DFT results

LAK with a full core hole on r²SCAN geometries predicts that an O atom (of a hydroxyl; neighbours In at 2.10 Å (which has 6 O), In at 2.20 Å (5 O), In at 2.32 Å (6 O); H at 0.973 Å; 0.97 Å from the defect) at interstitial H (charge +1; as a hydroxyl; nearest metals Zn at 2.3 Å, In at 2.5 Å, In at 2.5 Å, In at 2.7 Å and In at 2.8 Å) in amorphous indium-zinc oxide (1:3 In:Zn) (remark: such values missed their lab check; a learned potential made the glass) has a defect-induced shift of the same atom's O K-edge onset of 2.26 eV and a defect-induced shift of the same atom's O K-edge absorption centroid of 0.95 eV. DFT-HSE06 predicts that N on O's site next to Si on Hf's site in HfZrO4 (Pc) (polar orthorhombic phase, Hf and Zr in alternate (001) planes, charge +2, spin 1/2, on the O site with 2 Hf and 2 Zr at a mean 2.19 Å, about C1 symmetry, nucleus: O with 1 Hf at 2.07 Å and 2 Zr at 2.11 to 2.18 Å, 2.51 Å from the atom with the most spin) has a PAW-sphere p spin population of the atom of 0.049 electrons. DFT-HSE06 gives Va_N-S_N in aluminum nitride (AlN) (charge +1, spin 1/2, about C1 symmetry, nucleus: S with 4 Al at 2.21 to 2.27 Å, part of the defect, 2.27 Å from the atom with the most spin) (remark: the isotropic part lacks core polarization) a ³³S hfcc a_iso of 2.04 MHz and a ³³S anisotropic hf interaction constant b (A_parallel = a_iso + 2b) of 0.11 MHz. DFT-r2SCAN gives H at the Ir(111)/β-Si3N4(0001) coincidence interface (interfacial solute density of one atom per 1.60 nm², 25:3 surface cells in coincidence at 30°, Si3N4 side strained by 3.2% and 3.2%) (remark: this method missed its lab check; an idealized interface, with no sites tried inside the Si3N4; the fracture surfaces are metastable) a Rice-Wang ΔW_sep per solute, solute retained on the cleaved Ir surface (< 0 embrittling) of 0.34 eV and a change in work of separation per area for cleavage that leaves the solute on iridium of 0.03 J/m². DFT-r2SCAN predicts that an O atom (bonded to 1 Ga and 2 Zn; 1.84 Å from the defect) at interstitial H (charge -1; as a hydroxyl; nearest metals Zn at 2.4 Å, Zn at 2.5 Å, Zn at 2.5 Å, Zn at 2.6 Å and Ga at 2.8 Å) in amorphous gallium-zinc oxide (1:5 Ga:Zn) (remark: such values missed their lab check; a learned potential made the glass; metals trap two of the electrons, and in HSE06 such forms are almost never as stable as charge +1; includes a lasting rearrangement of the glass) has a ¹⁷O quadrupolar coupling constant C_Q of 4.92 MHz and a η (EFG) of 0.38. PBE0-D3(BJ)/SMD//B3LYP-D4 predicts that the aqueous cleavage of the Ge-Se bond of GeH2(OH)-SeGeH3 (a cluster model of GeSe) by HBr (3 further explicit waters, etchant at 1 mol/L, its parts already together, direct path with no adduct) (remark: this method missed its lab check; the change with temperature is unreliable; the vibrations don't confirm a saddle) has a log₁₀(k_TST/s⁻¹) per bond (80 °C, [preassociated etchant] = 1 M) of 1.9. HSE06-D3(BJ) on r²SCAN+rVV10 geometries gives the MgBr2 (top)/ZrSe2 (bottom) bilayer with antiparallel alignment and AbC BaC stacking (site order bottom to top, uppercase = anion, coherently strained layers) (remark: not checked against measurements; sensitive to the layer spacing, which this method didn't relax) a total energy relative to the AbC AcB stacking of 11.48 meV per unit cell. r²SCAN+rVV10 predicts that aniline adsorbed on fluorinated monoclinic ZrO2(001), with 7.5 bridging F per nm² (coverage 0.93 per nm², intact) has a net atoms-in-molecules (Bader) charge on the adsorbate of 0.12 e and an adsorbate-induced shift of the vacuum level of -0.71 eV. DFT-r2SCAN predicts that an O atom (neighbours Zn at 1.86 Å (which has 4 O), In at 2.07 Å (5 O), In at 2.09 Å (5 O); 1.98 Å from the defect) at an O vacancy (charge +2; the missing O was bonded to 2 In, 1 Ga and 1 Zn; nearest metals In at 2.5 Å, Zn at 2.5 Å, In at 2.6 Å, Ga at 3.1 Å and Ga at 3.1 Å) in a-InGaZnO (In:Ga:Zn = 3:2:1) (remark: such values missed their lab check; a learned potential made the glass) has a ¹⁷O quadrupolar coupling constant C_Q of 4.98 MHz and a η (EFG) of 0.31. DFT-PBEsol predicts that zinc oxide (ZnO) (P63mc, #186) (wurtzite phase, tensile loading along [0001] at a fixed pressure of −2 GPa, remaining stresses relaxed, stress and strain measured from the hydrostatically loaded crystal) (remark: not checked against measurements) has an ideal tensile strength (first maximum of the true stress) of 23.8 GPa and a nominal tensile strain at the stress maximum of 15 %. rev-vdW-DF2//r²SCAN+rVV10 predicts that the etch step COF2(g) → COF (on 1 O) + F (on 1 W) (COF2 breaking its C-F bond) on unmodified (001) face of monoclinic-phase WO3 (simulation cell with a 1.08 nm² cross-section parallel to the surface) (remark: not checked against measurements) has a barrier height measured from the adsorbed state of 0.97 eV, a saddle-point energy relative to the separated reactants of 0.39 eV, an activation energy of the reverse reaction of 0.87 eV and an overall energy barrier (largest energy rise from any state to any later state) of 0.97 eV. HSE06 on r²SCAN geometries gives an O atom (neighbours In at 2.08 Å (which has 5 O), In at 2.10 Å (6 O), In at 2.13 Å (5 O); 2.38 Å from the defect) at an O vacancy (charge +2; the missing O was bonded to 3 In and 1 Ga; nearest metals In at 2.1 Å, Ga at 2.2 Å, In at 2.3 Å, In at 2.6 Å and Ga at 3.4 Å) in amorphous In-Ga oxide (In:Ga = 1:1) (remark: such values missed their lab check; a learned potential made the glass) a ¹⁷O quadrupolar coupling constant C_Q of 3.33 MHz and a η (EFG) of 0.35. RPBE on rescaled rev-vdW-DF2 geometries predicts that Ge_Ti in Ti5Si3(0001) (Si/Ti-terminated, site depth 0.2 Å) (remark: the same calculation in rev-vdW-DF2 missed its lab check on pure metals; a whole plane shifted sideways, so it may depend on the slab's size) has a substitutional formation energy E_form (Ge supplied by solid germanium, Ti removed to solid titanium) of 0.34 eV and an energy of the impurity at this site relative to the same kind of site 5.1 Å deep (negative means more stable here) of -2.07 eV. rev-vdW-DF2 predicts that the reaction CC(O)O* → CO2* + C* on Pt(111) (remark: this method missed its lab check) has an activation energy from the adsorbed reactant of 0.47 eV. r²SCAN on HSE06 geometries gives S_P-N_P in gallium phosphide (GaP) (Q = 0, S = 1/2, point group ~Cs) (remark: this charge is never the stable one) a combined contribution of all gallium atoms to the net spin magnetisation of 0.52 electrons, a combined contribution of all nitrogen atoms to the net spin magnetisation of 0.10 electrons, a combined contribution of all phosphorus atoms to the net spin magnetisation of 0.33 electrons and a combined contribution of all sulfur atoms to the net spin magnetisation of 0.06 electrons. DFT-r2SCAN gives an unsupported 2.83-nm-thick nanosheet with (001) faces, made of Os2Al3 (I4/mmm, #139) (20 atomic planes, both surfaces ending in Al 1.26 Å above the adjacent Os plane as cut) an optimized spacing between layers 1 and 2, counted from the top surface of 1.163 Å, an optimized spacing between layers 2 and 3, counted from the top surface of 1.557 Å and an optimized spacing between layers 3 and 4, counted from the top surface of 1.488 Å. DFT-r2SCAN predicts that a regular Ge-Ge bond with added H and OH near the interface of GeO2 on Ge(001) (1.1 angstroms inside the germanium from interface 1) (remark: one site in one model; this method missed its lab check) has an O-H bond length, charge state 0 of 0.979 Å, a harmonic O-H stretching-mode wavenumber (q = 0) of 3433 1/cm, an O-H stretch wavenumber with anharmonic correction, charge 0 of 3178 1/cm, a harmonic O-D stretching-mode wavenumber in the 0 charge state of 2499 1/cm and an anharmonic fundamental O–²H stretch wavenumber, charge state 0 of 2364 1/cm. optB88-vdW//rev-vdW-DF2 predicts that SiH3N(CH3)2 adsorbed on Si-terminated tetragonal MoSi2(112) precovered with 3.6 (Cp) per nm² (1.65 nm² of surface per periodic cell) (remark: the same calculation in rev-vdW-DF2 missed its lab check on clean surfaces; the search may have missed a lower arrangement of the layer) has an adsorption energy E_ads (negative = bound) of -0.55 eV. HSE06 (relaxed in HSE06) predicts that H interstitial in amorphous In-Sn-Zn-O (In:Sn:Zn = 4:1:1) (Fermi energy at EC, chemical potential set by ½H2) (remark: a learned potential made the glass; not checked against measurements) has a formation energy standard deviation among defect sites, charge +1 of 0.25 eV and a width (standard deviation) of the distribution of formation energies over sites for charge -1 (hydride centers only at -1) of 0.34 eV. DFT-PBEsol gives Ar substituting for W at a ⟨100⟩ edge dislocation in tungsten (W) (Im-3m, #229) (⟨100⟩(011) slip system, dislocation line along ⟨011⟩, one defect every 8.9 Å along the dislocation) (remark: the same calculation in r2SCAN missed its lab check) a binding energy to the dislocation (positive = attractive) of 3.78 eV. DFT-r2SCAN gives non-polar orthorhombic (Pbcn) HfO2 with Al on 6.25% of the cation sites and H on 3.12% of the anion sites (stress-free, one quasi-random Hf30Al2O62H2 cell) (remark: not checked against measurements) an energy relative to the polar o-phase (Pca2_1) of 17.9 meV per formula unit. DFT-r2SCAN gives W GB diffusion in fcc Ir (along the Σ7 (321)[-111] symmetric tilt GB) (remark: this method missed its lab check) a Q ∥ [-111] (incl. any defect formation) of 2.96 eV, a Q ∥ [1-45] (incl. any defect formation) of 2.96 eV, a minimum activation energy over directions, referenced to bulk diffusion of -1.91 eV and a minimum Qgb plus segregation energy, relative to lattice diffusion of -1.91 eV. r²SCAN on HSE06 geometries gives Va_N-In_Ga in gallium nitride (GaN) (charge 0, spin 1/2, about Cs symmetry, nucleus: Ga with 3 N at 1.93 to 1.97 Å, 3.32 Å from the atom with the most spin, mean of 2 alike) (remark: the isotropic part lacks core polarization; in a test radical the isotropic part was over 25% off the all-electron value) a Fermi contact term for ⁶⁹Ga of 605 MHz and a ⁶⁹Ga anisotropic hyperfine parameter b (A∥ = a + 2b) of 26.7 MHz. rev-vdW-DF2 gives the decomposition of AlH(CH3)2* to AlH(CH3)* + CH3* on the (110) face of RhAl terminated by both aluminum and rhodium and carrying 15.8 Al adatoms per square nanometer (1.01 nm² of surface per periodic cell) (remark: this method missed its lab check on clean surfaces' barriers; the surface itself rearranges; an adsorbed state may be short-lived) a reverse activation energy relative to the separately adsorbed products of 0.18 eV.